Calculated properties

r²SCAN run on Y6BSe3S2 (space group No. 12) finished: real part of the dielectric function at 633 nm = 0.63, imaginary part of the dielectric function at 633 nm = 6.0
r²SCAN run on Al5La3 (space group No. 63) finished: real part of the dielectric function at 633 nm = 0.78, imaginary part of the dielectric function at 633 nm = 20
r2SCAN+rVV10 run on BiCa2As2 (space group No. 127) finished: real part of the dielectric function at 633 nm = -4.0, imaginary part of the dielectric function at 633 nm = 17
r²SCAN run on Sn3In2Mg3 (space group No. 5) finished: real part of the dielectric function at 633 nm = -31, imaginary part of the dielectric function at 633 nm = 27
r²SCAN run on CuCoZr2Ge2 (space group No. 156) finished: real part of the dielectric function at 633 nm = 15, imaginary part of the dielectric function at 633 nm = 26
r²SCAN run on SrAu4Sb (space group F-43m) finished: real part of the dielectric function at 633 nm = -0.03, imaginary part of the dielectric function at 633 nm = 23
r²SCAN run on PdScSb (space group No. 186) finished: real part of the dielectric function at 633 nm = 14, imaginary part of the dielectric function at 633 nm = 16
r²SCAN run on FeMn2CrN (space group No. 123) finished: real part of the dielectric function at 633 nm = 6.0, imaginary part of the dielectric function at 633 nm = 17
r²SCAN run on Cu2Rh2La3Si4 (space group No. 71) finished: real part of the dielectric function at 633 nm = 1.9, imaginary part of the dielectric function at 633 nm = 13
r²SCAN run on SrCuZn (space group C2/m) finished: real part of the dielectric function at 633 nm = -9.2, imaginary part of the dielectric function at 633 nm = 11
r²SCAN run on Au2CuPd2 (space group No. 12) finished: real part of the dielectric function at 633 nm = -8.2, imaginary part of the dielectric function at 633 nm = 16
r²SCAN run on Ni3Fe (space group No. 65) finished: real part of the dielectric function at 633 nm = -11, imaginary part of the dielectric function at 633 nm = 25
r²SCAN run on CaY2Pd2 (space group P4/mbm) finished: real part of the dielectric function at 633 nm = -5.1, imaginary part of the dielectric function at 633 nm = 12
r²SCAN run on ZnNi2Mg2 (space group No. 71) finished: real part of the dielectric function at 633 nm = -6.7, imaginary part of the dielectric function at 633 nm = 17
r²SCAN run on Al2Pd8Ge (space group No. 71) finished: real part of the dielectric function at 633 nm = -7.7, imaginary part of the dielectric function at 633 nm = 20
r²SCAN run on BiRh4Sb12 (space group No. 204) finished: real part of the dielectric function at 633 nm = 14, imaginary part of the dielectric function at 633 nm = 25
r²SCAN run on Sn2GaIn4 (space group No. 166) finished: real part of the dielectric function at 633 nm = -26, imaginary part of the dielectric function at 633 nm = 21
r²SCAN run on ZnPd5 (space group No. 155) finished: real part of the dielectric function at 633 nm = -8.4, imaginary part of the dielectric function at 633 nm = 20
r²SCAN run on Al2ZrHf3 (space group No. 42) finished: real part of the dielectric function at 633 nm = 4.6, imaginary part of the dielectric function at 633 nm = 16
r2SCAN+rVV10 run on Au2Cs3Br7 (space group No. 139) finished: real part of the dielectric function at 633 nm = 0.46, imaginary part of the dielectric function at 633 nm = 1.1
r²SCAN run on Cu5Si2 (space group No. 63) finished: real part of the dielectric function at 633 nm = -15, imaginary part of the dielectric function at 633 nm = 4.9
r²SCAN run on InIrNiHf (space group No. 216) finished: real part of the dielectric function at 633 nm = 3.8, imaginary part of the dielectric function at 633 nm = 13
r²SCAN run on AgPd8 (space group No. 139) finished: real part of the dielectric function at 633 nm = -14, imaginary part of the dielectric function at 633 nm = 19
r²SCAN run on L12 hafnium trialuminide finished: real part of the dielectric function at 633 nm = -2.2, imaginary part of the dielectric function at 633 nm = 12